DFT results

GaN, complex of B at the Ga position and Sc at the Ga position, charge +1, Cs symmetry, local vibrational mode: the 3rd highest of 8, mostly of atoms other than the defect's B / DFT (r2SCAN) / isotope shift of the harmonic wavenumber (¹⁰B in place of ¹¹B at the defect's B) 0.8 cm-1
GaAs, complex of Cu at the Ga position and Si at the Ga position, charge -1, Cs symmetry, local vibrational mode: the 3rd highest of 3 / DFT (r2SCAN) / isotope shift of the harmonic wavenumber (³⁰Si in place of ²⁸Si at the defect's Si) -9.9 cm-1
3C-SiC [F-43m], C on Si's site next to P on Si's site, 3C polytype, charge +1, Cs symmetry, local vibrational mode: the 2nd highest of 6, mostly of atoms other than the defect's C and P, in a phonon gap / DFT (r2SCAN) (remark: its lab check passed, but had no case like this) / isotope shift of the harmonic wavenumber (¹³C in place of ¹²C at the defect's C) -1.0 cm-1
c-In2O3, complex of Si at the In position and the O self-interstitial, charge -1, C1 symmetry, local vibrational mode: the 4th highest of 6 found about its light atoms, mainly a stretch of O-Si / DFT (r2SCAN) (remark: its lab check passed, but had no case like this; further local modes may be missing) / isotope shift of the harmonic wavenumber (³⁰Si in place of ²⁸Si at the defect's Si) -4.2 cm-1 / isotope shift of the harmonic wavenumber (¹⁸O in place of ¹⁶O at an O 1.66 Å from the defect's Si) -25.9 cm-1